## penetration of atomic carbon into the silicon-terminated (011) surface of PtSi, axes b < a < c, 1.3 C atoms/nm², from its most stable site up to 2.37 Å deep to that 2.37 to 4.73 Å deep
BEEF-vdW on rescaled rev-vdW-DF2 geometries results
remark: not checked against measurements; a host atom moved far off its site
overall energy barrier without zero-point correction: 0.81 eV

## RuAl [Pm-3m], Al on Ru's site
r²SCAN + dilute-defect thermodynamics results
remark: not checked against measurements
effective defect formation energy in the stoichiometric compound at low temperature: 0.95 eV

## Sn on Mo's site beside a vacancy of S in free-standing monolayer 2H-MoS2
r²SCAN+rVV10 + SOC results
remark: such values missed their lab check
trap level Et − Ev (2-/-): 1.94 eV
trap depth Ec − Et (2-/-): -0.21 eV
(-1/-2) charge transition level relative to the vacuum level: -4.19 eV

## H-covered diamond(001)-2×1, reaction H(g) + H* → H2(g) (abstraction by a radical) at a surface C atom, 1.01 nm² surface cell
r²SCAN+rVV10 results
Bader partial charge of the reacting carbon atom at the transition state: -0.09 e

## 0.25 ML O(hcp)/Ru(0001)-(2×2), Ga atom (in CH3Ga; bonded to C, and to 3 Ru of the surface) of reacted GaMe3 (split into CH3Ga (on Ru) and 2 × CH3 (on Ru)), at a coverage of 0.99/nm²
PBEsol ΔSCF on r²SCAN+rVV10 geometries results
remark: its lab check passed, but had no case like this; its calibration, in a metal, may not carry over; other products may be lower
Fermi-referenced Ga 2p3/2 XPS binding energy calibrated to a single measured peak: 1116.20 eV

## hydrogen–iron neutral-atom pair in isolation, lowest electronic state found, unrestricted calculation
scalar-relativistic r²SCAN results
number of excess majority-spin electrons at a distance of 1.2 Å: 3
number of excess majority-spin electrons at a distance of 1.3 Å: 3

## N_Rh substitutional defect 3.3 Å beneath the Si-terminated MnP-type RhSi(011) surface, shortest axis b, longest axis c, nitrogen relaxes out of the lattice site
r²SCAN+rVV10 on rescaled rev-vdW-DF2 geometries results
remark: the same calculation in rev-vdW-DF2 missed its lab check on pure metals
reaction energy of N-for-Rh substitution by NH₃ gas, with 3/2 H₂(g) and solid Rh as by-products: 3.58 eV

## WSi₂ [I4/mmm], C11b crystal, shear plane (011), shear direction [100], cell otherwise free to relax
DFT (r2SCAN) results
volume strain εV under 1.4% applied shear strain: 0.0 %
volume strain εV under 3.5% applied shear strain: 0.1 %
volume strain εV under 7% applied shear strain: 0.5 %
volume strain εV under 10.5% applied shear strain: 1.2 %
volume strain εV under 14% applied shear strain: 2.1 %

## gas-phase reaction SiF4(thf) → SiF4 + THF, thf: tetrahydrofuran
r²SCAN-D4//PBE0-D3(BJ) results
remark: not checked against measurements
reaction enthalpy for bond cleavage at 298 K: 24.4 kJ/mol

## gaseous MeCpH, name: 1-methylcyclopentadiene
CCSD(T)//ωB97X-D3(BJ) results
IP_vert: 8.35 eV
adiabatic ionization energy: 8.12 eV

## c-In₂O₃, F interstitial adjacent to a substitutional N impurity at the O site, charge -1, spin 1/2, about C1 symmetry, nucleus: In with 5 O at 2.14 to 2.29 Å and 1 N at 2.18 Å, 2.18 Å from the atom with the most spin
hybrid DFT (HSE06) results
remark: a lower, rearranged state exists; the isotropic part lacks core polarization
smallest-magnitude principal value of the ¹¹⁵In hyperfine tensor: -160 MHz
A(¹¹⁵In) principal value (second largest in magnitude): -162 MHz
largest-magnitude principal value of the ¹¹⁵In hyperfine tensor: -171 MHz

## SiHMe3 adsorbed on α-quartz SiO2(0001) with 9.7 geminal silanols per nm², associative (non-dissociative) adsorption at 0.70 nm⁻²
RPBE-D3//r²SCAN+rVV10 results
remark: the same calculation in r2SCAN+rVV10 missed its lab check
adsorption energy (negative if bound): -0.35 eV

## vapor-phase SiF₂ insertion into a bond of BCl₃ producing BCl₂SiClF₂
PBE0-D3(BJ)//ωB97X-D3(BJ) results
ΔH_rxn at 298 K: -151.1 kJ/mol

## gaseous tricarbonyl(methylcyclopentadienyl)manganese (Mn(MeCp)(CO)3), C atom (bonded to 3 H and C), in the isolated-molecule limit
PBEsol ΔSCF on r²SCAN+rVV10 geometries results
remark: its lab check passed, but lacked some of these elements
C 1s ionization potential (IP, relative to vacuum, aligned to one experimental line): 291.19 eV
shift in C 1s core ionisation energy relative to carbon attached to 4 H in CH₄ gas: 0.35 eV

## gaseous Mo(EtCp)(CO)⁺, triplet, cation of: carbonyl(ethylcyclopentadienyl)molybdenum
ωB97X-D3(BJ) results
E_ZPE: 4.102 eV

## gaseous Ru(CO)4(SMe2), name: tetracarbonyl(dimethyl sulfide)ruthenium
ωB97M-V//ωB97X-D3(BJ) results
remark: not checked against measurements
IP_vert: 7.63 eV
adiabatic ionization energy: 6.63 eV
adiabatic electron affinity (anion is a weakly bound complex of fragments): 0.90 eV
vertical electron detachment energy of the weakly bound anionic fragment complex: 2.88 eV

## amorphous In-Ga-Zn oxide (In:Ga:Zn = 1:3:2), In atom (bonded to 5 O; to 6 O without the defect; 2.76 Å from the defect) at an O vacancy holding one H (charge +1; as H on metal; the missing O was bonded to 1 In, 1 Ga and 2 Zn; nearest metals Ga at 1.7 Å, Zn at 2.1 Å, Zn at 2.3 Å, In at 2.8 Å and Ga at 3.5 Å)
DFT (r2SCAN) results
remark: not checked against measurements; a learned potential made the glass; without the cell's charged background, about 0.2 eV higher per unit of positive charge; with the core hole its sign may differ
In 1s binding energy shift in the initial-state approximation, relative to the In mean in the pristine film: 0.23 eV
initial-state contribution to the In 1s binding energy shift, referenced to the same atom with no defect present: 0.08 eV

## a single Mo adatom on Mo(110) with Mg in a quarter of its top layer
r²SCAN+rVV10 results
remark: the added element's arrangement is assumed
energy change for site exchange with a surface atom: -1.790 eV

## an adlayer of TiCp on Si-terminated C49-TiSi2(021) (axes a < c < b), 1.36 nm² cell
RPBE//rev-vdW-DF2 results
remark: not checked against measurements
E_form per adsorbate (mean, 0.7 nm⁻², reference states Ti(s), CH₄(g), H₂(g)): 4.14 eV
E_form per adsorbate (mean, 1.5 nm⁻², reference states Ti(s), CH₄(g), H₂(g)): 4.19 eV
E_form per adsorbate (mean, 2.2 nm⁻², reference states Ti(s), CH₄(g), H₂(g)): 4.48 eV
E_form per adsorbate (mean, 2.9 nm⁻², reference states Ti(s), CH₄(g), H₂(g)): 4.70 eV

## β-Si3N4(10-10) with 4.5 NH2 and 4.5 NH per nm², reaction N-H* + SiMe3(NMe2) → N-SiMe3* + HNMe2 (first ligand exchange), 1.32 nm² cell
r²SCAN+rVV10 results
Si-N bond length of the newly formed bond in the product: 1.75 Å

## amorphous HfO2 with 6.7 OH per nm², reaction O-H* + Hf(MeCp)2Me(OMe) → O-Hf(MeCp)2(OMe)* + CH4 (Hf(MeCp)2Me(OMe) = methoxo(methyl)bis(methylcyclopentadienyl)hafnium) at a full inhibitor layer of (dimethylamino)trimethylsilane (bound by SiMe3(NMe2) + H* → SiC3H9* + C2H7N; 2.5 per nm²), 1.19 nm² cell
rev-vdW-DF2//r²SCAN+rVV10 results
remark: not checked against measurements; a spectator ligand has slipped on or left its metal; one patch of a glass that a learned potential made
TS energy relative to separated reactants: 1.95 eV
activation barrier from the adsorbed state: 2.62 eV
change in transition-state energy on inhibition, inhibited minus uninhibited, most favourable site on each surface: 2.35 eV

## gas-phase reaction Ti(NiPr2)(OMe)3 → Ti(NHiPr)(OMe)3 + propene
transition-state theory on ωB97M(2)//PBE0-D3(BJ) results
remark: not checked against measurements
log10 of the high-pressure-limit unimolecular rate constant k∞ in s⁻¹ at 200 °C: -18.6
log10 of the high-pressure-limit unimolecular rate constant k∞ in s⁻¹ at 300 °C: -13.1
log10 of the high-pressure-limit unimolecular rate constant k∞ in s⁻¹ at 400 °C: -9.2

## Pt [Fm-3m], free-standing 0.74 nm diameter [110] nanowire, 8 atoms per repeat
RPBE on rescaled PBEsol geometries results
remark: this method missed its lab check on elements' work functions
electron work function: 5.30 eV

## In(C₅H₅N)(H₂O)₅³⁺ (aq), octahedral, singlet, ligand bound by 1 ring N; ligand, in any protonation state: pyridine
B3LYP-D4/C-PCM with 12 explicit outer waters results
average distance between In and the coordinating ring N of the ligand: 2.249 Å
mean bond length ⟨In–Ow⟩: 2.199 Å
no. of H-bonds donated to outer H₂O: 10
nHB accepted from outer-shell waters: 1